Calculated properties

amorphous Al2O3 surface bearing 7.2 OH groups per nm², Mo(CO)6 adsorbed on a full inhibitor layer of iodoethane (bound by EtI + H* → C2H5* + HI; 4.5 per nm²), 1.11 nm² periodic slab model
functional: transition-state theory on optB88-vdW//r²SCAN+rVV10
remark: not checked against measurements; one patch of a glass that a learned potential made; the slab has a lower form; with estimated vibrations
Arrhenius activation energy of molecular desorption at 250 °C: 0.68 eV
log10 of the molecular desorption rate constant in s⁻¹ at 150 °C: 8.3
log10 of the molecular desorption rate constant in s⁻¹ at 250 °C: 9.8
log10 of the molecular desorption rate constant in s⁻¹ at 350 °C: 10.9

O3 adsorption complex on an amorphous SiO2 surface carrying Si-CH3 groups (4.1 groups/nm²), coverage 0.69 per nm², reacted: split into CH3O (with CH3 from the surface, unbound) and O2 (on C and Si), 1 O-O bond opened
functional: rev-vdW-DF2//r²SCAN+rVV10
remark: not checked against measurements; one small patch, and a learned potential made the glass; other products may be lower
reaction energy for chemisorption from the gas, with reaction at the surface (negative = exothermic): -4.86 eV